Computed values

formula; symmetry; case; theory; remark; result
the reaction Ir(CH2CHCHCH2)(Cp)* → Ir(CH2CHCCH2)(Cp)* + H* on Ir(111) precovered with 5.6 CO per nm²; -; 1.61 nm² cell; harmonic transition-state theory on RPBE//rev-vdW-DF2; "the barrier may be too low, as DFT didn't follow the whole path; the saddle is mainly another motion than the bond's breaking; may be too fast, as any rise to the separated fragments isn't counted; the reactant is unbound in this method, so this means little"; "log10 of the forward rate constant in s⁻¹ (200 °C) 7.3; log10 of the forward rate constant in s⁻¹ (300 °C) 8.3; log10 of the forward rate constant in s⁻¹ (400 °C) 9.0"
elementary step RhF* → Rh* + F* on Rh(111) in the presence of 11.9 preadsorbed Zn* per nm²; -; 1.01 nm² cell; optB88-vdW//rev-vdW-DF2; "the same calculation in rev-vdW-DF2 missed its lab check on clean surfaces' barriers; the surface itself rearranges; the layer rearranges into a higher form than its reference, and a lower one may exist"; reverse activation barrier from the separately adsorbed products 0.35 eV
α-alumina; R3̄c; (C_O + Y_Al) complex, charge +3, spin 1/2, about C1 symmetry, nucleus: C with 2 O at 1.40 to 1.41 Å, 2 Al at 2.19 to 2.27 Å and 1 Y at 2.31 Å, part of the defect and with the most spin; HSE06 hybrid DFT; -; "isotropic ¹³C hyperfine coupling a 117 MHz; axial ¹³C hyperfine coupling b (A∥ = a + 2b) 71.2 MHz; net spin on the atom (in its Voronoi cell) 0.616 electrons; net s spin on the atom (in its PAW sphere) 0.028 electrons; net p spin on the atom (in its PAW sphere) 0.359 electrons"
amorphous InGaZnO4 (cooled at 3 K/ps); -; "H atom (neighbours Ga at 1.59 Å (which has 3 O), Zn at 1.84 Å (4 O); nearest O at 2.49 and 2.59 Å) at an O vacancy with one H 3.4 Å away (charge -1; as H on metal; the missing O was bonded to 2 Ga and 2 Zn; the metals nearest to the vacant site are Zn at 1.3 Å, Zn at 1.6 Å, Ga at 2.3 Å, In at 2.8 Å and Ga at 3.2 Å)"; HSE06 on r2SCAN geometries; "such values missed their lab check, which had only other elements; a learned potential made the glass; it may ionize in a larger cell; metals trap two of the electrons, and in HSE06 such forms are almost never as stable as charge +1"; "quadrupole coupling C_Q of ²H 0.088 MHz; field-gradient asymmetry η 0.05"
non-crystalline Ga-Zn oxide of metal composition Ga:Zn = 1:1; -; "O atom (bonded to 1 Ga and 2 Zn; 3.10 Å from the defect) at an O vacancy holding one H (charge -1; as H on metal; the missing O was bonded to 2 Ga and 1 Zn; nearest metals Ga at 1.7 Å, Ga at 2.0 Å, Zn at 2.2 Å, Ga at 3.6 Å and Ga at 3.6 Å)"; HSE06 on r2SCAN geometries; "such values missed their lab check; a learned potential made the glass; metals trap two of the electrons"; quadrupole coupling C_Q of ¹⁷O 4.95 MHz
Nb4N3; I4/mmm; Ga on N's site, the lowest of the inequivalent sites; PBEsol on r2SCAN geometries; not checked against measurements; solution energy (against bulk Ga and N2) 6.49 eV
thermal ALD of NiSi on Ni/Si-terminated NiSi(010) (axes b < a < c) from Ni(CO)₄, then SiH₃CH₃; -; doses: 10 Pa for 2 s then 100 Pa for 10 s, with 5 s purges; a mean-field microkinetic model on RPBE//rev-vdW-DF2 (worse than guessing on published processes); "this model missed its lab check; growth from the precursor alone may be false; the model has no sink for the precursor's carbon, so any that stays limits growth; saturation is unsure, as dense layers rebuild the surface; no growth of NiSi, with solid C favoured; that may be false, as this functional puts deposition too far uphill; not yet steady"; "net Ni growth per cycle (200 °C) 0.00 atoms/nm²; net Si growth per cycle (200 °C) 0.00 atoms/nm²; net Ni growth per cycle (400 °C) 0.018 atoms/nm²; net Si growth per cycle (400 °C) 0.036 atoms/nm²"
third transition state in the aqueous cleavage of the Si-Si bond of Si(OH)F-Si on an edge of a ten-atom cage cut from silicon and capped with H, as on a (100) face (a cluster model of silicon) by water (helped by NH3); -; "3 further explicit waters, etchant at 1 mol/L, associative path; at this point: H transfer"; ωB97M-V/SMD//B3LYP-D4; -; "intrinsic atomic orbital charge on the central Si 1.58 e; intrinsic atomic orbital charge on the leaving Si -0.21 e"
N₂H₄* decomposition to 2 NH₂* on the acetylacetonate-covered Mo(321) surface (1.8 ligands/nm²); -; 1.67 nm² cell, acac: acetylacetonate; harmonic transition-state theory on optB88-vdW//rev-vdW-DF2; "the same calculation in rev-vdW-DF2 missed its lab check on clean surfaces' barriers; the layer has a lower arrangement that the search missed"; "log10 of the forward rate constant in s⁻¹ (200 °C) 13.0; log10 of the forward rate constant in s⁻¹ (300 °C) 13.1; log10 of the forward rate constant in s⁻¹ (400 °C) 13.1; log10 of the backward rate constant in s⁻¹ (300 °C, per site at unit coverages) -18.9"
densified amorphous SiO2; -; reaction Si-O + NH3 → Si-NH2 + H-O of one molecule with one Si-O bond, at one 1.62 Å bond picked as typical, with the attacked Si bonded to 4 O, and the leaving O to 2 Si at an angle of 125° to the bond, at the transition state; r2SCAN+rVV10; "the glass is a bond-switching model; a higher saddle may lie on the way"; "imaginary wavenumber with the rest of the glass held still 769 cm-1; distance from the attacked Si to the leaving O 2.45 Å; distance from the attacked Si to the molecule's N 1.79 Å; distance from the molecule's N to the transferred H 1.26 Å; distance from the leaving O to the transferred H 1.22 Å"
reaction of Cu(iPr-amd) with NH₂ in the gas phase to form Cu(CH₃CH(CH₃)NC(CH₃)NC(CH₃)CH₃) + NH₃; -; iPr-amd: N,N'-diisopropylacetamidinate; ωB97X-D3(BJ); -; "reaction entropy at 298 K and 1 bar 0.2 J/(mol K); zero-point contribution to the reaction enthalpy 6.4 kJ/mol"
reaction SiHCl3* → SiHCl2* + Cl* on Si-terminated IrSi(011) (axes b < a < c) precovered with 2.5 CH2CHCH2 per nm²; -; 1.57 nm² cell; r2SCAN+rVV10//rev-vdW-DF2; "the same calculation in rev-vdW-DF2 missed its lab check on clean surfaces' barriers; the barrier may be too high, as the path starts above the reactants' lowest state; the layer rearranges into a higher form than its reference, and a lower one may exist; the saddle is mainly another motion than the bond's breaking; further bonds break past the saddle"; "activation barrier from the adsorbed reactant 0.88 eV; reverse activation barrier from the separately adsorbed products 1.93 eV; energy of the transition state relative to the gas-phase reactant 0.46 eV"
aqueous H₂O₂ etch step on an oxidized Hf nitride surface (cluster HfF₃-NH₂, Hf-N bond broken, O-O bond kept); -; 3 further explicit waters, etchant at 1 mol/L, a path on which the metal first binds the new group; ωB97M-V/C-PCM//B3LYP-D4; "this method missed its lab check; the change with temperature is unreliable; the metal has fewer neighbors than in many solids, so may react far more easily than its film; the metal may hold too few waters; ωB97M-V's barriers on metals are below measured ones"; log10 of the Eyring rate per bond in s⁻¹ (80 °C, 1 mol/L of etchant) 6.4
a shorted capacitor of polar (Pca21) Hf0.5Zr0.5O2 (111) between Ir(111) electrodes; -; 6 cation planes thick, ordered alloy, fcc Ir strained to fit the film, abrupt single-domain model, polarization counted from cubic fluorite, with 1/2 H added for each outermost cation at its top interface, at the bottom electrode; LDA on r2SCAN+rVV10 geometries; "the same calculation in r2SCAN+rVV10 missed its lab check; includes any change in the interface's bonding"; change in the electron barrier on polarization switching (pointing away from the electrode minus toward it) -0.16 eV
wurtzite beryllium oxide; -; (V_Be + V_Be) complex, in its lowest form at each charge; HSE06 hybrid DFT; not checked against measurements; "relaxation volume (charge -2, Fermi level at the valence band top) 7.2 Å³; relaxation volume (charge -2, Fermi level at the conduction band bottom) -8.9 Å³; slope of the formation energy with tensile biaxial strain in the (001) plane (charge -2, Fermi level at the valence band top) -243 meV/%; slope of the formation energy with tensile strain under uniaxial stress along [100] (charge -2, Fermi level at the valence band top, minimum over orientations) -99 meV/%; slope of the formation energy with tensile strain under uniaxial stress along [100] (charge -2, Fermi level at the valence band top, maximum over orientations) -84 meV/%"
gallium arsenide; F4̄3m; ordered alloy with B on 1 of 8 Ga sites, neutral Ga7BAs8 cell of symmetry F-43m, in tension along [111], other stresses relaxed; r2SCAN meta-GGA; the structure may change to another form before the highest stress; "transverse strain (along [1-10], at 10% tensile strain) -1.2 %; transverse strain (along [1-10], at 12.5% tensile strain) -1.4 %; transverse strain (along [1-10], at 13.8% tensile strain) -1.4 %; transverse strain (along [1-10], at 15% tensile strain) -1.5 %; transverse strain (along [1-10], at 17.5% tensile strain) -1.5 %; transverse strain (along [1-10], at 20% tensile strain) -1.5 %"